Simulation summary

crystal	case	method	remark	result
otherwise hydrogen-passivated Ge(001)(2×1) with one antimony atom incorporated as the first atom's intradimer neighbour	reaction Cl* + H* → HCl(g) (recombinative desorption) at neighbouring atoms of two dimers in one row (Ge-Cl and Ge-H), hydrogen-free antimony atom, 2.56 nm² lateral cell	RPBE//r²SCAN+rVV10	r2SCAN+rVV10 missed its lab check on barriers; no saddle was found	activation energy barrier (Ea) 1.60 eV
N_O defect in amorphous In₂O₃	at an O site with original In–O bond lengths of 2.15, 2.17, 2.20 and 2.33 Å	DD-PBE0	a learned potential made the glass; not checked against measurements, and a related check on crystals missed; one site in one model	incorporation energy of ½N₂ into the O vacancy (initial charge 0, final charge -1, Fermi energy at the CBM, negative if exothermic) 0.64 eV; incorporation energy of ½N₂ into the O vacancy (initial charge +2, final charge -1, Fermi energy at the CBM, negative if exothermic) 0.58 eV
polar dissociation of an isolated CHF₂CHF molecule to CHF₂CF⁺ and H⁻ by electron impact	parent molecule: 1,2,2-trifluoroethyl radical	ωB97M-V//ωB97X-D3(BJ)	not checked against measurements	thermodynamic threshold (T = 0 K) 13.24 eV
bare Ru(0001) surface	ordered monolayer of the phosphonic acid C2H7O3P (R-PO(OH)2 → RPO3H* + ½ H2, R = ethyl)	BEEF-vdW on rev-vdW-DF2 geometries	not checked against measurements; a small difference, which magnifies errors	differential reaction energy per molecule from 3.17 to 3.97 molecules/nm² (negative = favorable) -1.6 eV; differential reaction energy per molecule from 3.97 to 4.54 molecules/nm² (negative = favorable) -1.4 eV
amorphous InGaZnO4 (cooled at 270 K/ps)	Ga atom (bonded to 5 O; 2.61 Å from the defect) at interstitial H (charge +1; as a hydroxyl; nearest metals Ga at 2.5 Å, Ga at 2.6 Å, Ga at 2.7 Å, In at 2.8 Å and Zn at 2.8 Å)	r2SCAN meta-GGA	such values missed their lab check; a learned potential made the glass	⁷¹Ga QCC (C_Q) -33.0 MHz; electric field gradient asymmetry parameter 0.38
diamond (C)	Cu_C, q = -1, S = 2/2, without phonon–carrier scattering, n_def = 1×10²⁰ cm⁻³	r²SCAN + T-matrix and Boltzmann transport	this method missed its lab check on dopants that give free carriers; leaves out scattering by the defect's spin or reorientation; rough, as its spin state depends on the k-points	lattice thermal conductivity at room temperature with a boundary scattering length of 20 nm 59.3 W m⁻¹ K⁻¹; lattice thermal conductivity at room temperature with a boundary scattering length of 100 nm 145 W m⁻¹ K⁻¹; lattice thermal conductivity at room temperature with a boundary scattering length of 1000 nm 244 W m⁻¹ K⁻¹
amorphous InGaZnO_x (In/Ga/Zn molar ratio 3/1/1)	O atom (bonded to 3 In and 1 Ga; 3.80 Å from the defect) at interstitial H (charge +1; as a hydroxyl; nearest metals In at 2.6 Å, Zn at 2.7 Å, In at 2.7 Å, Ga at 2.7 Å and In at 2.8 Å)	r2SCAN meta-GGA	not checked against measurements; a learned potential made the glass; without the cell's charged background, about 0.2 eV higher per unit of positive charge; with the core hole its sign may differ	initial-state O 1s core-level binding energy shift relative to the O average in the defect-free film 0.18 eV; O 1s binding energy shift in the initial-state approximation, relative to the same atom without the defect 0.30 eV
H at the Σ5 (210)[001] symmetric tilt grain boundary in fcc Cu	most stable site, one solute atom per 0.86 nm²	r2SCAN meta-GGA	-	closest H-Cu separation at the solute atom 1.81 Å; net Bader charge of the H solute -0.29 e; volume of the Voronoi polyhedron around the H solute 7.1 Å^3
single In adatom on uncoated MgO(100)	non-reacted adsorption configuration	HSE06+D3(BJ)//r²SCAN+rVV10	the same calculation in r2SCAN+rVV10 missed its lab check	adatom binding energy Eb, free-atom reference (positive = bound) 0.93 eV
MoCl5 adsorbed on Si-terminated hexagonal MoSi2(10-11)	-	optB88-vdW//rev-vdW-DF2	the same calculation in rev-vdW-DF2 missed its lab check on binding energies; the surface itself rearranges	free energy of adsorption with harmonic vibrational contributions at 200 °C and 10 Pa -1.48 eV; free energy of adsorption with harmonic vibrational contributions at 300 °C and 10 Pa -1.18 eV; free energy of adsorption with harmonic vibrational contributions at 400 °C and 10 Pa -0.88 eV
amorphous Ga-Zn oxide (Ga:Zn = 5:1)	metal with a share of the trapped electrons at interstitial H (charge -1; with two electrons trapped on metals)	LAK ΔSCF on r²SCAN geometries	not checked against measurements; a learned potential made the glass; some sites may ionize in a larger cell; some sites include a lasting rearrangement of the glass; most sites are probably less stable than at charge +1	1σ spread of the Ga 2p core-level binding-energy shift over 12 sites where that atom is Ga 0.33 eV
an O vacancy in a stack of amorphous Al2O3 between Pt(111) electrodes	2.2 Å from the electrode's outer plane at interface 2, at a site bonded to 2 Al + 1 Pt, 9.9×10¹³ per cm²	LAK	one site in one model; another form of the defect shifts it differently; run without spin; only its sign was checked against measurements	change in the barrier to electrons at the gate electrode (positive when the effective work function goes up) -0.52 eV
dissociation of adsorbed Ta(C₂H₅)(CH₃)₃Cl into adsorbed Ta(CH₃)₃Cl and C₂H₅ on the Al-terminated Al₃Ta(110) surface	-	rev-vdW-DF2	this method puts whole depositions too far uphill	reaction energy E_rxn, non-interacting separate adsorbates -0.89 eV
unpassivated, adsorbate-free Si(001) surface, 2×1	reaction PCl3(g) → PCl2* + Cl* (dissociative adsorption; the two halves go to opposite ends of two neighbouring dimers) at whichever two nearby dimer atoms give the lowest path (bare Si and bare Si), slab model with a 2.36 nm² lateral cell	r²SCAN+rVV10	-	interatomic distance of the newly created P-Si bond in the reaction product 2.42 Å; interatomic distance of the newly created Cl-Si bond in the reaction product 2.08 Å
gas-phase ion-pair formation e⁻ + Ir(EtCp)(C2H4)2 → Ir(C2H4)2⁺ + EtCp⁻ + e⁻	-	r²SCAN-D4//ωB97X-D3(BJ)	not checked against measurements; a ground state's spin is unsure	thermodynamic threshold (T = 0 K) 9.48 eV
tetragonal (P42/nmc) Hf0.5Zr0.5O2 with Sc on 12.5% of the cation sites and compensating vacancies on 3.12% of the O sites	clamped to the polar phase's (001) plane at 0% biaxial strain, in its own lowest orientation, one quasi-random Hf14Zr14Sc4O62 cell	DFT (PBEsol)	not checked against measurements; the tetragonal cell is distorted, and is tetragonal only on average	average ion-clamped dielectric constant ε∞ 5.20